Calculated properties

r2SCAN molecular dynamics predicts that one impact of a neutral 15 eV Ar atom on clean monoclinic HfO2(-111) surface (incident along the normal, aimed at a point 0.1 Å from the highest atom, which is O, on a line that passes 0.10 Å from O at the top and 1.82 Å from Hf 0.9 Å below the top, slab at 0 K, depths below the host's highest atom, negative above it) (remark: one trajectory, not a mean) has a slab kinetic energy at 1.3 fs of 0.00 eV, a slab kinetic energy at 8.9 fs of 0.00 eV, a slab kinetic energy at 16.7 fs of 0.10 eV, a slab kinetic energy at 25.8 fs of 2.71 eV, a slab kinetic energy at 28.1 fs of 3.64 eV and a slab kinetic energy at 66.8 fs of 7.02 eV.